Ca<sub>2</sub>MgIn<sub>3</sub>Zn<sub>6</sub> (space group I4mm, No. 107) by DFT-PBEsol (remark: doubtful: the cell and its end members may not have kept one structure) -> CaMg<sub>2</sub>Zn<sub>3</sub>–CaIn<sub>2</sub>Zn<sub>3</sub> mixing energy (P4/mmm endmembers as reference) 0.382 meV/atom